Computed values

CeB2 (P6/mmm) by DFT (r2SCAN) => net magnetization 0.0 μ_B/atom
Li5 Sn6 (Immm) by r2SCAN+rVV10 => net magnetization 0.0 μ_B/atom
Cu4 Te8 Zr3 (P3m1) by DFT (r2SCAN) => net magnetization 0.0 μ_B/atom
As2 Ca1 Pd2 (I4/mmm) by DFT (r2SCAN) => net magnetization 0.0 μ_B/atom